Calculated properties

## CCHCO adsorbed on Ir(111) precovered with 4.8 CH3C per nm², 1.03 nm² cell
rev-vdW-DF2 results
remark: this method missed its lab check on clean surfaces
formation energy w.r.t. CH4(g) + H2O(g) + H2(g): 3.75 eV
E_ads − E_ads(clean surface), positive if weaker: 0.25 eV

## beta-Ga2O3 in #12, substitutional Cr impurity at the Ga site, charge +2, spin 1/2, on the Ga site with 4 O at a mean 1.84 Å, about Cs symmetry, nucleus: Ga with 4 O at 1.82 to 1.92 Å, 3.06 Å from the atom with the most spin, mean of 2 alike
HSE06 results
⁶⁹Ga quadrupole coupling constant: 36.4 MHz
asymmetry parameter of the electric-field-gradient (EFG) tensor: 0.61
Voronoi spin population of the atom: 0.005 electrons
s-orbital spin population in the atom's PAW sphere: 0.002 electrons
integrated p spin density inside the atomic PAW sphere: 0.004 electrons
d-projected spin magnetization within the atom's PAW sphere: 0.001 electrons

## second transition state of Ga-As bond rupture in the wet etching of GaAs by aqueous OH⁻ (cluster model Ga(OH)2(H2O)-AsH2), no further explicit waters, etchant at 1 mol/L, hydrolysis; at this point: H transfer
ωB97M-V/SMD//B3LYP-D4 results
Ga-As Wiberg bond order (bond to the leaving group): 0.04
IAO charge on the central Ga atom: 1.36 e
leaving-arsenic IAO charge: -0.48 e

## the Σ87 (11 -7 2)[11-2] symmetric tilt grain boundary in bcc Ta
r2SCAN results
remark: not checked against measurements; may depend on the cell's size
work of separation relative to the crystal's relaxed free surfaces: 4.08 J/m²

## HCl/C54-TiSi2(111) (Si termination, Cl precoverage 7.3 nm⁻²), in-plane cell area 1.36 nm²
optB88-vdW//rev-vdW-DF2 results
remark: the same calculation in rev-vdW-DF2 missed its lab check on clean surfaces; the surface itself rearranges; the layer rearranges into a lower form than its reference; the layer has a lower arrangement that the search missed; may include a further rebuilding of the surface
surface binding energy of the adsorbate, Eb (negative if bound): -0.29 eV
E_ads − E_ads(clean surface), positive if weaker: -0.04 eV

## non-crystalline In–Ga–Zn oxide with [In]:[Ga]:[Zn] = 4:2:3, O atom (bonded to 1 Ga and 2 Zn; 3.38 Å from the defect) at interstitial H (charge +1; as a hydroxyl; nearest metals Zn at 2.4 Å, In at 2.4 Å, In at 2.7 Å, In at 2.8 Å and In at 3.0 Å)
r2SCAN results
remark: such values missed their lab check; a learned potential made the glass
NQCC C_Q for ¹⁷O: 4.77 MHz
EFG tensor asymmetry: 0.23

## gaseous HfCl2(NHMe), name: dichloro(methylamido)hafnium
ωB97M-V//ωB97X-D3(BJ) results
remark: not checked against measurements
AEA: 0.88 eV

## gas-phase dissociative electron attachment e⁻ + Mo(O)Me → MoMe + O⁻
ωB97M-V//ωB97X-D3(BJ) results
remark: not checked against measurements
minimum energy thermochemically required for the reaction at 0 K: 4.51 eV

## amorphous HfO2 with 6.7 OH per nm², bis(ethylcyclopentadienyl)ruthenium adsorbed on a full inhibitor layer of butanethiol (bound by BuSH + OH* → C4H9S* + H2O; 3.3 per nm²), less one molecule per cell,, 1.19 nm² cell, gas at 10 Pa
transition-state theory on rev-vdW-DF2//r²SCAN+rVV10 results
remark: not checked against measurements; one patch of a glass that a learned potential made; with estimated vibrations
log10 of the equilibrium fractional coverage of the molecular (non-dissociated) precursor state at 250 °C, ignoring its reactions: -5.6

## Si(110) surface covered with adsorbed hydrogen, reaction SiHCl3(g) + H* → SiHCl2* + HCl(g) (exchange with a surface group; the two bonds swap partners) at a surface Si atom, A = 1.25 nm² per surface cell
rev-vdW-DF2//r²SCAN+rVV10 results
remark: not checked against measurements
reactant adsorption energy (negative if bound): -0.27 eV
reaction energy after desorption of the gaseous product, relative to the separated reactants: 0.71 eV
reaction energy ΔE, separated reactants → adsorbed products (before desorption): 0.49 eV
desorption energy of the gaseous product: 0.22 eV

## 4H-SiC in #186, substitutional Pt impurity at the Si site, ground-state structure at each charge state q
HSE06 results
remark: the spin is unsure; not checked against measurements
relaxation volume ΔV_rel of the 0 charge state: 6.7 Å³
rate of change of formation energy with (001) in-plane biaxial tensile strain at charge 0: -145 meV/%
strain derivative of the defect formation energy for uniaxial stress along [100] (tensile strain positive), charge state 0, minimum over defect orientations: -104 meV/%
rate of change of the formation energy with uniaxial-stress tensile strain along [100], q = 0, highest value over orientations: -34 meV/%

## reaction Al(EtCp)Cl2* → Al(EtCp)Cl* + Cl* on Al/Ni-terminated NiAl(110)
optB88-vdW//rev-vdW-DF2 results
remark: the same calculation in rev-vdW-DF2 missed its lab check; the top lies below the separated reactants or products
activation energy (Ea) relative to the adsorbed reactant state: 0.25 eV
transition-state energy relative to the gas-phase reactant: -1.61 eV

## ZrO2:Ce in the polar orthorhombic phase at 6.25% cation substitution, the dopants filling adjacent (010) cation planes in turn, zero stress, Zr30Ce2O64 supercell, homogeneous switching with the polar and spacer layers exchanging roles
r2SCAN results
remark: the same calculation in r2SCAN+rVV10 missed its lab check; real films switch at far lower fields
intrinsic switching field from the maximum slope of the energy path, forward: 8.8 MV/cm
theoretical intrinsic coercivity from the steepest slope of the polarization-reversal path, backward: 9.0 MV/cm

## CH2CCH2 adsorbed on Si-terminated MnP-type RhSi(011) (axes b < a < c)
detailed balance with unit sticking on RPBE//rev-vdW-DF2 results
remark: the same calculation in rev-vdW-DF2 missed its lab check on binding energies
log10 k_des(200 °C) in s⁻¹: 9.0
log10 k_des(300 °C) in s⁻¹: 10.6
log10 k_des(400 °C) in s⁻¹: 11.7

## pristine (100) surface of TiN, reaction MoO2Cl2 → MoO2Cl* + Cl* at a full inhibitor layer of 3-hexyne (bound by hexyne → C6H9* + ½ H2; 2.8 per nm²), less one molecule per cell,, at a gas pressure of 10 Pa, in a 1.78 nm² simulation cell
transition-state theory on optB88-vdW//r²SCAN+rVV10 results
remark: not checked against measurements; with estimated vibrations
log10 of the back-reaction rate constant in s⁻¹ at 400 °C: 12.2

## aqueous ligand substitution [Ti(OH)4(H2O)2] + C8H6O4 → [Ti(C8H5O4)(OH)3(H2O)2] + H2O, ligand, in any protonation state: phthalate
r²SCAN-D4/SMD//B3LYP-D4 with no outer waters results
remark: not checked against measurements, and ωB97M-V/SMD's mean absolute error on binding constants is 8.1 log units
base-10 logarithm of the equilibrium constant at 25 °C: 6.0